Calculated properties

According to DFT-r2SCAN, GeO₈Si₃ (Pmmm, no. 47) (uniaxial ε_[100] = +1.5%, ε⊥ = 0) has a hole mass (harmonic mean over directions) of 1.260 m_e, an energy relative to the unstrained cell of 3.623 meV/atom and a uniaxial stress, positive in tension of 10.11 GPa.
At the DFT-PBEsol level, the calcium indium aluminum oxide CaInAlO₄ (R3m, no. 160) shows a formation energy of -2.48 eV per atom.